GaZn₂AgS₄ (I4̄2m) by GW (G₀W₀@HSE06) => calculated energy gap 3.20 eV
NaFe4B4 (P42/n) by r2SCAN with spin-orbit coupling in second variation => r2SCAN orbital moment on the atom with the largest magnetic moment 0.030 μB